Computed values

formula; space group; case; functional; remark; result
PdPt5CoAl2; Fmm2; -; SOGGA; doubtful: it includes the strain energy of another functional's geometry; excess enthalpy over a mechanical mixture of Fmmm Pd₆CoAl₂ and Fmmm Pt₆CoAl₂ 2.063 meV/atom
copper indium ditelluride; R3m; neutral tellurium vacancy (V_Te) (next to 3 Cu and 1 In), 28-atom cell, from the pure elements; MACE-MPA-0 (machine-learned potential); -; ΔE_f 1.5 eV
ScZnIn2; -; (001) film, about 7 Å thick ({0001} on the underlying hexagonal axes), with Mg for the outermost In; WC; -; work function 3.7 eV
N₅Sc₆; C2/m; -; MACE-MPA-0 (machine-learned potential); -; atomic volume 13 Å^3/atom
VZn₇; Fm3̄m; hafnium on the vanadium site (Hf_V), 1 in 4; HSE06; doubtful: it includes the strain energy of another functional's geometry; energy of substitution -0.3 eV
RbK2H2F; I4/mmm; (001) surface, 8.4 Å film; PBEsol; -; electron affinity (EA) 0.8 eV
HfZrS3Se; C2/m; -; HSEsol; -; CBM effective mass 0.56 m₀
BeHg₆MgS₈; F4̄3m; -; r2SCAN; -; CBM effective mass 0.10 m₀
ordered Pt₃Al₀.₅In₀.₅; Fm3̄m; -; HSE06; -; bulk modulus 234 GPa
NbRu₂Ti; P4/mmm; vanadium on the niobium site, 1 in 8; HSE06; doubtful: it includes the strain energy of another functional's geometry; energy of substitution 0.0 eV
CoCu₃Sn₆; P2₁/c; (001) face, 18.2 Å film; LDA; -; work function 4.5 eV
Al₃Ge₂RhY₃; P6̄2m; -; GAM; -; electronic density of states near the Fermi level (within about 0.4 eV) 0.351 states/eV per atom